{"formula": "Sr4MgZnN4", "sg": "No. 65", "xc": "HSE06@PBE", "theoretical direct gap Eg,dir [eV]": 1.045}
{"formula": "FeCoNi", "sg": "No. 107", "xc": "PET-OMat-S (machine-learned potential)", "volume [Å³ per atom]": 11.1}
{"formula": "Sc2Se3", "sg": "Pnma", "case": "(010) surface, 3.8 Å film", "xc": "PBE", "EA [eV]": 4.12}
{"formula": "Ga7P6As", "sg": "No. 8", "case": "Al replacing Ga (site 2 of 4), 1 in 14", "xc": "PBE", "a-axis length [angstrom]": 6.782, "lattice parameter b [angstrom]": 27.41, "c lattice constant [angstrom]": 3.919, "average nearest-neighbor distance at the 4-coordinate dopant site [angstrom]": 2.386, "relative change in volume per atom [%]": -0.016}
{"formula": "beta-thorium(IV) chloride", "xc": "HSE03", "theoretical bandgap [eV]": 5.09}
{"formula": "chalcopyrite zinc tin antimonide", "case": "(110) facet, 4.4 Å film", "measured": "bulk ZnSnSb2 (chalcopyrite, I-42d): band gap = 0.4 eV", "xc": "HSEsol", "theoretical direct gap Eg,dir [eV]": 1.325}
{"formula": "Sn3SSe5", "sg": "No. 157", "case": "2D sheet, 1 layer", "xc": "PET-OMat-S+D3(BJ) (machine-learned potential)", "cleavage energy Ecl [J/m2]": 0.36}
{"formula": "SnGe", "sg": "No. 11", "case": "neutral Ge vacancy (next to 4 Sn), 24-atom cell, Sn-rich", "xc": "PBE", "formation enthalpy [eV]": 1.27}
{"formula": "HfZr2N3", "sg": "No. 139", "case": "neutral N vacancy (next to 4 Hf and 2 Zr), 30-atom cell, from the pure elements", "xc": "PBEsol", "formation enthalpy [eV]": 3.59}
{"formula": "K2SnGeSb2", "sg": "No. 156", "case": "In replacing Sn (site 1 of 2), 1 in 8", "xc": "LDA", "theoretical electronic gap between occupied and empty levels [eV]": 0.000}
{"formula": "hafnium mononitride (HfN)", "sg": "No. 194", "case": "(10-10) facet, 5.4 Å film", "measured": "HfN (Fm-3m): work function = 3.7 eV", "xc": "PBEsol", "electron work function [eV]": 3.87}
{"formula": "Ge3SnSi2N8", "sg": "Pm", "xc": "PBE", "remark": "doubtful: it includes the strain energy of another functional's geometry", "mixing energy relative to Ge3Si3N8 and Ge3Sn3N8 in the Pm structure [meV/atom]": 42.86}